compound, space group, theory, incompressibility [GPa]
Zr26Ca2Na8N39, "P1, triclinic", r2SCAN meta-GGA, 134
LaSr12Ba4SbS16, "P-1, triclinic", r²SCAN+rVV10, 51
AuTa3C2, "P63/mmc, hexagonal", DFT (PBEsol), 257
VTi3LaN5, "Pmmn, orthorhombic", DFT (PBEsol), 241
Ti2GeO6, "P321, trigonal", r2SCAN meta-GGA, 226
Sc8TlSe3S9, "Cm, monoclinic", r2SCAN meta-GGA, 36
MnAuB, Cmcm, r2SCAN meta-GGA, 151
Gd2GaHf3N3, C2/m, r2SCAN meta-GGA, 161